Computed values

formula  symmetry  case  method  result
GaAlAsSb  Pmc21  -0.5% biaxial strain in the (100) plane  DFT-HSE06  largest Sb–ligand distance in the first coordination shell 2.642 Å; out-of-plane strain normal to (100) 0.300 %
ordered In₀.₈Ga₀.₂Sb  Imm2  -  DFT-r2SCAN  largest Sb–ligand distance in the first coordination shell 2.840 Å
Sb2S3  P21/c  -1.6% biaxial strain in the (010) plane  r2SCAN+D3(BJ)  largest Sb–ligand distance in the first coordination shell 2.522 Å; out-of-plane strain normal to (010) 0.962 %